Simulation summary

SrEuRu4Al6 (P6/mmm, No. 191)
functional: PBEsol
total magnetic moment per atom: 0.63 μ_B/atom

Ru5Co (P-3m1, No. 164)
functional: r2SCAN
total magnetic moment per atom: 0.27 μ_B/atom

CoNiIn (P3m1, No. 156), +3% biaxial strain in the (0001) plane, other dimensions held
functional: LAK
total magnetic moment per atom: 0.66 μ_B/atom

Gd2OSe2 (Pnma, No. 62)
functional: PBEsol
total magnetic moment per atom: 2.80 μ_B/atom

Li2BaV2O7 (Cmcm)
functional: r2SCAN
total magnetic moment per atom: 0.00 μ_B/atom

TiVO4 (Pmn21)
functional: revTPSS
total magnetic moment per atom: 0.17 μ_B/atom

CoVS2Br2, isolated sheet, +2.25% biaxial strain in its plane
functional: RPBE
total magnetic moment per atom: 0.34 μ_B/atom

BaSrVSnO6 (P3m1, No. 156)
functional: PBE
total magnetic moment per atom: 0.10 μ_B/atom

RuRhCo2 (P3m1, No. 156), +1.5% biaxial strain in the (0001) plane, other dimensions held
functional: LDA
total magnetic moment per atom: 0.69 μ_B/atom

Pb2FeTaO6 (P4/mmm, No. 123)
functional: PBE
total magnetic moment per atom: 0.44 μ_B/atom

MoVTe4 (P-6m2, No. 187), +1.5% biaxial strain in the (0001) plane, other dimensions held
functional: PBEsol
total magnetic moment per atom: 0.14 μ_B/atom

Fe7Co (Cmmm, No. 65)
functional: optB88-vdW
total magnetic moment per atom: 2.22 μ_B/atom

SnVN2F2 (Pm, No. 6)
functional: LDA+U
total magnetic moment per atom: 0.17 μ_B/atom

NaCo4BiO7 (Cmc21)
functional: r2SCAN
total magnetic moment per atom: 0.00 μ_B/atom

Sr2CrVO6 (P4/mmm, No. 123)
functional: PBEsol+U
remark: not the ground state
total magnetic moment per atom: 0.30 μ_B/atom

FeOCl (P2/c, No. 13)
functional: HSE06
total magnetic moment per atom: 0.00 μ_B/atom

marinite Li2MnS2O8
functional: r2SCAN
total magnetic moment per atom: 0.00 μ_B/atom

VNbO4 (I-4m2, No. 119), +1% biaxial strain in the (001) plane
functional: PBEsol
total magnetic moment per atom: 0.30 μ_B/atom

FeB-type MnB (Pnma)
functional: PBEsol
total magnetic moment per atom: 0.93 μ_B/atom
experiment: saturation moment per atom 0.96 μB (extrapolated to 0 K)

SbFeO3 (R3m, No. 160)
functional: PBE+U
total magnetic moment per atom: 1.00 μ_B/atom

NiClI, sheet, +1% biaxial strain in its plane
functional: vdW-DF2
total magnetic moment per atom: 0.67 μ_B/atom

CoAg2Cu (Pmm2, No. 25), at 9 GPa
functional: WC
total magnetic moment per atom: 0.39 μ_B/atom

ScCrGe2 (Cmcm)
functional: PBE
total magnetic moment per atom: 0.43 μ_B/atom

TaFeGe (P-62m, No. 189), spins alternating (0001) planes
functional: r2SCAN+rVV10
total magnetic moment per atom: 0.00 μ_B/atom

Cr2CoGa (Fm-3m, No. 225)
functional: optB86b-vdW
total magnetic moment per atom: 1.35 μ_B/atom

YMoSe3 (P3m1, No. 156), +1.5% uniaxial strain along [11-20]
functional: PBE+D3(BJ)
total magnetic moment per atom: 0.25 μ_B/atom

Ba2MnVO6 (P4/mmm, No. 123)
functional: r2SCAN
total magnetic moment per atom: 0.40 μ_B/atom

Co2Pd (P-3m1, No. 164)
functional: LDA
total magnetic moment per atom: 1.25 μ_B/atom

ReVS2Se2 (P-6m2)
functional: revPBE
total magnetic moment per atom: 0.11 μ_B/atom

Ti4CrN5 (I4/m)
functional: r2SCAN
total magnetic moment per atom: 0.24 μ_B/atom

Fe5Co4Pd (P4/m, No. 83)
functional: RPBE
total magnetic moment per atom: 2.09 μ_B/atom

Bi2FeAlO6 (P4/mmm)
functional: PBEsol
total magnetic moment per atom: 0.24 μ_B/atom